near-interface V_In in a pseudomorphic In0.5Ga0.5As/InP(001) heterostructure, 5.1 Å into the In0.5Ga0.5As from interface 1, at a site bonded to 4 As by DFT-HSE06 (remark: one site in one model; the defect moves or rebonds away from this site; not converged with the cell's size; this method missed its lab check) → (+1/-2) charge transition level above the VBM of InP 0.95 eV, (+1/-2) charge transition level below the CBM of InP 0.37 eV
P on In's site near the interface of Al2O3 on In-terminated InP(001), 3.0 Å into the InP from interface 1, the upper cation-terminated (001) face of InP against Al2O3, at a site bonded to 4 P by HISS (remark: one site in one model; a metastable level in HSE06; includes a wider rearrangement of the stack; the same calculation in HSE06 missed its lab check) → (+2/+1) charge transition level above the VBM of InP 1.14 eV